Simulation summary

AuZr₄Ge (101) surface (P4/mcc), 4.2 Å film / DFT-HSE06 (remark: doubtful: it includes the strain energy of another functional's geometry) / γ_surf 1.7 J m-2
Mo₃Hf₂Si₄ (010) surface (P2₁/c), 10.0 Å film / DFT-PBEsol / γ_surf 2.5 J m-2
IrCo2 (C2/m), (001) surface, 11.6 Å film / PET-OMat-S (machine-learned potential) / γ_surf 2.3 J m-2
Bi₃Pd₄ (101) surface (I4/mmm), 10.4 Å film / DFT-PBEsol / γ_surf 0.9 J m-2
Y2Ga3Al3 (R-3m), (0001) surface, 9.3 Å film / MS0 (remark: doubtful: it includes the strain energy of another functional's geometry) / γ_surf 1.1 J m-2
Ga2AlSb3 (P63mc), (10-10) surface, 3.7 Å film / DFT-HSE06 / γ_surf 0.4 J m-2
Rh5NiIn6 (P2/m), (001) surface, 6.8 Å film / r2SCAN+rVV10 / γ_surf 1.4 J m-2
Ni₃Mn (0001) surface (R3̄m), 4.0 Å film / DFT-r2SCAN / γ_surf 2.1 J m-2
D022 VPt3 (I4/mmm), (100) surface, 7.7 Å film / DFT-PBEsol / γ_surf 2.6 J m-2
Y₄CS₃ (100) surface (I4/mmm), 8.1 Å film / PET-OMat-S (machine-learned potential) / γ_surf 0.6 J m-2
Ru₂Si (001) surface (C2/m), 10.8 Å film / HSE12s (remark: doubtful: it includes the strain energy of another functional's geometry) / γ_surf 2.4 J m-2
Pt₂FeW (110) surface (P4/mmm), 7.7 Å film / DFT-PBEsol / γ_surf 2.8 J m-2
Al₂MgGeN₄ (100) surface (I4̄2m), 4.5 Å film / DFT (LDA) (remark: doubtful: it includes the strain energy of another functional's geometry) / γ_surf 3.7 J m-2
InSiO₃ (112̄0) surface (P3̄1m), 7.1 Å film / r2SCAN+D4 / γ_surf 1.2 J m-2
BiSc₃Te₂ (100) surface (I4/mmm), 8.3 Å film / PET-OMAD-S (machine-learned potential) / γ_surf 0.8 J m-2
scheelite-type VLuO₄ (101) surface (I4₁/a), 13.5 Å film / DFT-PBEsol / γ_surf 1.0 J m-2
Sc₂AsSb (110) surface (P4/mmm), 14.0 Å film / DFT-r2SCAN / γ_surf 0.6 J m-2
Rh₄YMgSb₂ (112̄0) surface (R3̄m), 6.7 Å film / DFT-PBEsol (remark: doubtful: this method may have relaxed the cell to another structure than the given one) / γ_surf 1.3 J m-2
Au6Ag2In (C2/m), (100) surface, 8.7 Å film / r2SCAN+SOC (remark: doubtful: it includes the strain energy of another functional's geometry) / γ_surf 1.0 J m-2
SrBa₃ (001) surface (Cmcm), 6.8 Å film / HSE12s (remark: doubtful: it includes the strain energy of another functional's geometry) / γ_surf 0.3 J m-2
Zn₂CuAg (100) surface (I4̄m2), 3.7 Å film / PET-MAD-S 1.6 (machine-learned potential) / γ_surf 1.2 J m-2
Ag₂SiTe₃ (010) surface (Cc), 19.9 Å film / MACE-MPA-0 (machine-learned potential) / γ_surf 0.2 J m-2
Mo₁₀Ta (100) surface (C2/m), 11.2 Å film / PET-OMat-S (machine-learned potential) / γ_surf 3.1 J m-2
In₄AuRh (101) surface (P4/mmm), 7.4 Å film / SevenNet-0 (machine-learned potential) / γ_surf 0.5 J m-2
Pd₃Pt (112̄0) surface (P6̄m2), 8.2 Å film / r2SCAN+D3(BJ)+SOC (remark: doubtful: it includes the strain energy of another functional's geometry) / γ_surf 2.4 J m-2
WTaGe (101̄0) surface (P6̄2m), 12.2 Å film / optB88-vdW (remark: doubtful: it includes the strain energy of another functional's geometry) / γ_surf 2.4 J m-2
Cu₂Au₇ (101̄0) surface (P6̄2m), 20.0 Å film / r2SCAN+D3(BJ) / γ_surf 1.5 J m-2
ZnPtHfMg (110) surface (F4̄3m), 6.8 Å film / DFT (LDA) (remark: doubtful: it includes the strain energy of another functional's geometry) / γ_surf 1.9 J m-2
BaGeP₂ (110) surface (I4̄2d), 20.3 Å film / r2SCAN+SOC (remark: doubtful: it includes the strain energy of another functional's geometry) / γ_surf 0.5 J m-2
BaPdAg2 (R-3m), (11-20) surface, 4.6 Å film / DFT-PBEsol / γ_surf 0.8 J m-2
AuSnAs (P3m1), (11-20) surface, 7.8 Å film / DFT-HSE06 (remark: doubtful: it includes the strain energy of another functional's geometry) / γ_surf 0.5 J m-2
CdCa₂Sb₂ (010) surface (Pnma), 4.6 Å film / DFT-PBEsol / γ_surf 0.7 J m-2